Calculated properties

DFT (r2SCAN) predicts that EuYSi4N7 in P63mc has a relative change in magnetic moment per unit volumetric strain, (dM/M)/(dV/V) of 0.01 and a bulk modulus (K) of 185 GPa. r2SCAN+rVV10 predicts that C6H6AgBF4N4 in Pc, No. 7 has a Pugh ratio (K/G) of 2.69, a vl of 3.25 km s⁻¹, a shear sound velocity of 1.62 km s⁻¹, a mean acoustic wave velocity of 1.82 km s⁻¹, a ΘD of 248 K and a κL,min of 0.76 W m⁻¹ K⁻¹.